YPd4Ge2 [P42/mnm]
functional: DFT (r2SCAN)
electrons per atom (filled shells, Y 4d): 2.0
band centre from the Fermi level (filled shells, Y 4d): -2.73 eV
electrons per atom (filled shells, Pd 4d): 9.3
band centre from the Fermi level (filled shells, Pd 4d): -3.38 eV
electrons per atom (filled shells, Ge 4s): 1.4
band centre from the Fermi level (filled shells, Ge 4s): -9.46 eV

V-phase Nb4Ni4Si7
functional: DFT (r2SCAN)
states at the Fermi level per eV per atom of its element (Nb 4d): 0.94
states at the Fermi level per eV per atom of its element (Ni 3d): 0.31
states at the Fermi level per eV per atom of its element (Si 3p): 0.14